Simulation summary

With HSE06-D3(BJ)//r²SCAN+rVV10 with a ωB97M-V cluster correction, we obtain for the reaction H(g) + Cl* → HCl(g) (abstraction by a radical) at a surface Ge atom on Ge(111) surface covered with adsorbed chlorine (1.25 nm² supercell) (remark: r2SCAN+rVV10 missed its lab check on barriers) a forward reaction barrier from the adsorbed state of 0.22 eV, an E$_{TS}$ − E(separated reactants) of 0.24 eV, an E$_{b}$,rev referenced to the adsorbed products of 1.33 eV and an overall energy barrier including desorption (largest rise from any state to a later one) of 0.24 eV. With r²SCAN+rVV10, we obtain for the reaction B2H6(g) → BH3* + BH3(g) (dissociative adsorption) at the two atoms of one dimer (bare Ge and bare Ge) on otherwise H-passivated Si(001)-2×1 surface (2.36 nm² supercell) (remark: this method missed its lab check on barriers; the products lie above the transition state; the saddle covers only part of the step) a forward reaction barrier from the adsorbed state of 0.42 eV, an E$_{TS}$ − E(separated reactants) of 0.09 eV and an overall energy barrier including desorption (largest rise from any state to a later one) of 0.83 eV. Calculations on the reaction C3H9Si* + H2O → C3H10OSi + H* at a full inhibitor layer of hexamethyldisilazane (bound by SiMe3(NHSiMe3) + H* → SiC3H9* + SiC3H11N; 2.5 per nm²) on amorphous HfO2 with 6.7 OH per nm² (1.19 nm² cell) with optB88-vdW//r²SCAN+rVV10 (remark: r2SCAN+rVV10 missed its lab check on layers' densities and losses; one patch of a glass that a learned potential made) yield a transition-state energy relative to the adsorbed state of 2.12 eV, an energy of the transition state with respect to the separated reactants of 1.17 eV, an adsorbed-product state energy with respect to the isolated reactants of -0.35 eV, a ΔE$_{r}$ for non-interacting reactants going to non-interacting products of 0.55 eV and an energy required to desorb the gaseous product of 0.90 eV. With rev-vdW-DF2//r²SCAN+rVV10, we obtain for the reaction O-AlCl2* + H2O → O-AlCl(OH)* + HCl (co-reactant's ligand exchange; following O-H* + AlCl3 → O-AlCl2* + HCl; the grafted Al is bonded to one O and one OH of the surface) on low-cristobalite SiO$_{2}$(101) with 4.9 single silanol groups per square nanometre (1.63 nm² supercell) (remark: r2SCAN+rVV10 missed its lab check on barriers; a higher saddle may lie on the way) a forward reaction barrier from the adsorbed state of 1.11 eV, an E$_{TS}$ − E(separated reactants) of 0.16 eV, an E$_{b}$,rev referenced to the adsorbed products of 0.44 eV and an overall energy barrier including desorption (largest rise from any state to a later one) of 1.14 eV.